When substitutional S on W sites at the WSi₂(110)/TiN(111) interface (tetragonal WSi₂, Ti-terminated TiN) (one solute per 0.71 nm² of interface, lattice-matched at 4:9 surface cells with a 0.2° twist, mismatch strain of 1.2% and 0.4% taken up by TiN) is calculated with r2SCAN meta-GGA (remark: not checked against measurements; an idealized interface, with no sites tried inside the TiN; the conductor would break within itself first), the free-surface segregation energy from a substitutional site in bulk WSi2 (negative if bound) (solute on the TiN fracture surface) is -7.82 eV.
When Cl substituting for Si at the coincidence interface of tetragonal WSi2(110) with Si-terminated 3C-SiC(111) (one solute per 0.71 nm² of interface, lattice-matched at 4:9 surface cells with a 0.2° twist, mismatch strain of -1.7% and -2.5% taken up by SiC) is calculated with r2SCAN meta-GGA (remark: not checked against measurements; an idealized interface, with no sites tried inside the SiC), the free-surface segregation energy from a substitutional site in bulk WSi2 (negative if bound) (solute on the WSi2 fracture surface) is -5.54 eV.